compound & symmetry & measured & method & birefringence & refractive index \\
\hline
monoclinic MgIn₂Se₄ & P2₁/m & - & r2SCAN, of the electrons alone, at long wavelengths & 0.117 & 2.524 \\
tetragonal CuGaGe₂P₄ & I4̄ & - & r2SCAN, of the electrons alone, at long wavelengths & 0.038 & 3.563 \\
RbAsF6 & R-3 & - & r2SCAN, of the electrons alone, at long wavelengths & 0.011 & 1.421 \\
orthorhombic TlC₂N₃ & Cmcm & - & r2SCAN, of the electrons alone & 0.590 & 1.975 \\
monoclinic RbBr₂ & C2/m & - & r2SCAN, of the electrons alone, at long wavelengths & 0.564 & 1.845 \\
PbBi2S4 & R-3m & - & r2SCAN, of the electrons alone, at long wavelengths & 0.689 & 3.494 \\
TaNbO5 & Cc & - & r2SCAN, of the electrons alone & 0.238 & 2.327 \\
low-temperature orthorhombic NaCN & Pmmn & NaCN (Fm-3m): refractive index 1.452 (at 589 nm, 298 K) & HSE06, of the electrons alone, at long wavelengths & 0.125 & 1.463 \\
triclinic Tl₃SbTe₃ & P1 & - & r2SCAN, of the electrons alone, at long wavelengths & 0.692 & 4.290 \\
Ca3P2 & Pnma & - & r2SCAN, of the electrons alone, at long wavelengths & 0.036 & 2.728 \\
tetragonal HgZnSiTe₄ & I4̄ & - & r2SCAN, of the electrons alone, at long wavelengths & 0.128 & 3.191 \\
orthorhombic CsBi₂CuS₄ & Cmc2₁ & - & r2SCAN, of the electrons alone, at long wavelengths & 0.334 & 3.279 \\
tetragonal AgGaBr₄ & I4₁/a & - & r2SCAN, of the electrons alone, at long wavelengths & 0.087 & 1.895 \\
orthorhombic LiAlI₄ & Pmn2₁ & - & r2SCAN, of the electrons alone, at long wavelengths & 0.038 & 1.938 \\
rhombohedral CdCN₂ & R3̄m & - & HSE06, of the electrons alone, at long wavelengths & 0.622 & 1.992 \\
cubic Li₂CaPbF₆ & Fm3̄m & - & HSE06, of the electrons alone, at long wavelengths & 0.000 & 1.669 \\